DFT results

Q: What does HSE give for Ba$_{2}$BiAlO$_{6}$ [R$\bar{3}$m]?
A: The theoretical bandgap is 2.4 eV.

Task: estimate the HSE result for KLiMgS2 [I-4m2].
Answer: theoretical bandgap 4.2 eV

Task: estimate the HSE result for RbTbSeS [R3m] (remark: 4f levels left out).
Answer: theoretical bandgap 2.8 eV

Q: What does HSE give for PrNdN$_{2}$ [R$\bar{3}$m] (remark: 4f levels left out)?
A: The theoretical bandgap is 0.6 eV.

Task: estimate the r2SCAN+rVV10 result for TlPb$_{2}$AcBr$_{8}$ [P2/m].
Answer: theoretical bandgap 3.0 eV

Task: estimate the HSE result for BaFe2OS2 [Pmmn].
Answer: theoretical bandgap 2.5 eV

Task: estimate the HSE result for PbInBr$_{2}$F [Pmmn].
Answer: theoretical bandgap 3.0 eV

Task: estimate the r2SCAN+U result for Ba$_{4}$Mn$_{2}$PtO$_{10}$ [Cmce].
Answer: theoretical bandgap 2.0 eV

Q: What does HSE give for perovskite RbMnF$_{3}$ [Pm$\bar{3}$m]?
A: The theoretical bandgap is 5.5 eV.

Task: estimate the HSE result for YZnPO [P4/nmm].
Answer: theoretical bandgap 2.0 eV

Q: What does HSE give for La$_{2}$SnTe$_{5}$ [Pbam]?
A: The theoretical bandgap is 0.0 eV.

Task: estimate the HSE result for Pb$_{4}$Eu$_{3}$BiO$_{14}$ [R$\bar{3}$m].
Answer: theoretical bandgap 2.4 eV

Task: estimate the HSE result for La$_{5}$SbS$_{4}$ [Immm].
Answer: theoretical bandgap 0.0 eV

Q: What does GW (G₀W₀@HSE06) give for MgIrO4 [P21/c]?
A: The theoretical bandgap is 1.0 eV.

Q: What does HSE give for VOF [P2$_{1}$]?
A: The theoretical bandgap is 2.3 eV.

Task: estimate the r²SCAN result for Ti2VAg [P4/mmm].
Answer: theoretical bandgap 0.0 eV